Calculated properties

Li₆CSe in P-6m2, No. 187 (using the Li₆CS cell parameters) was studied in r²SCAN (remark: doubtful), where its mean distance from the Se site to its 11 nearest neighbours equals 2.585 Å.